DFT results

rocksalt MgO, N–H defect pair (N_O–H_i), charge -1, spin 1/2, about Cs symmetry, nucleus: N with 6 Mg at 2.03 to 2.06 Å, part of the defect, 3.43 Å from the atom with the most spin; r2SCAN on HSE06 geometries (remark: this charge is never the stable one); e²Qq/h (¹⁴N) -0.05 MHz; integrated spin magnetization in the atom's Voronoi volume -0.002 electrons
wurtzite AlN (P63mc), B on Al's site next to S on N's site, charge 0, spin 1/2, about Cs symmetry, nucleus: N with 1 B at 1.60 Å and 3 Al at 1.90 to 1.93 Å, 1.6 Å from the atom with the most spin, mean of 2 alike; r2SCAN on HSE06 geometries (remark: this charge is never the stable one); e²Qq/h (¹⁴N) 1.60 MHz; integrated spin magnetization in the atom's Voronoi volume 0.040 electrons
Si2N2O (Cmc21, No. 36), C–P defect pair (C_N–P_Si), charge +1, spin 1/2, about C1 symmetry, nucleus: N with 3 Si at 1.71 to 1.74 Å, 2.84 Å from the atom with the most spin; r2SCAN on HSE06 geometries; e²Qq/h (¹⁴N) -2.03 MHz; integrated spin magnetization in the atom's Voronoi volume 0.035 electrons
h-BN (P63/mmc), N on B's site next to a vacancy of B, at the measured lattice, charge 0, spin 1/2, about Cs symmetry, nucleus: N with 3 N at 1.23 to 1.39 Å, part of the defect, 3.92 Å from the atom with the most spin; r2SCAN on HSE06 geometries; e²Qq/h (¹⁴N) 1.70 MHz; integrated spin magnetization in the atom's Voronoi volume -0.003 electrons
wurtzite GaN (P63mc, No. 186), Li–P defect pair (Li_Ga–P_N), charge +1, spin 1/2, about C1 symmetry, nucleus: N with 1 P at 1.75 Å, 2 Ga at 1.99 to 2.00 Å and 1 Li at 2.00 Å, 1.75 Å from the atom with the most spin; r2SCAN on HSE06 geometries (remark: this charge is never the stable one); e²Qq/h (¹⁴N) 3.05 MHz; integrated spin magnetization in the atom's Voronoi volume 0.058 electrons
ordered Hf0.5Zr0.5O2 (Pc, No. 7), N–Si defect pair (N_O–Si_Hf), polar orthorhombic phase, Hf and Zr in alternate (001) planes, charge +2, spin 1/2, on the O site with 2 Hf and 2 Zr at a mean 2.19 Å, about C1 symmetry, nucleus: N with 1 O at 1.36 Å, 1 Si at 1.81 Å and 1 Zr at 2.39 Å, part of the defect and with the most spin; PBEsol on HSE06 geometries (remark: the sign means little, as η is near 1); e²Qq/h (¹⁴N) 4.82 MHz
bixbyite Y2O3, N–Si defect pair (N_O–Si_Y), charge -1, spin 1/2, on the Y site with 6 O at a mean 2.28 Å, about C1 symmetry, nucleus: N with 1 Si at 1.74 Å and 3 Y at 2.41 to 2.47 Å, part of the defect, 4.38 Å from the atom with the most spin; r2SCAN on HSE06 geometries (remark: this charge is never the stable one); e²Qq/h (¹⁴N) 1.29 MHz; integrated spin magnetization in the atom's Voronoi volume 0.002 electrons
diamond cubic Si, Bi–N defect pair (Bi_Si–N_i), charge +1, spin 1/2, about Cs symmetry, nucleus: N with 3 Si at 1.73 to 1.76 Å, part of the defect, 1.73 Å from the atom with the most spin; PBEsol on HSE06 geometries (remark: sensitive to the k-mesh); e²Qq/h (¹⁴N) -2.12 MHz; integrated spin magnetization in the atom's Voronoi volume 0.018 electrons
β-Si3N4, Hf–vacancy defect pair (Hf_Si–Va_N), charge 0, spin 1/2, on the N site with 3 Si at a mean 1.73 Å, about Cs symmetry, nucleus: N with 3 Si at 1.73 to 1.74 Å, 5.29 Å from the atom with the most spin, mean of 2 alike; r2SCAN on HSE06 geometries; e²Qq/h (¹⁴N) -2.30 MHz; integrated spin magnetization in the atom's Voronoi volume 0.003 electrons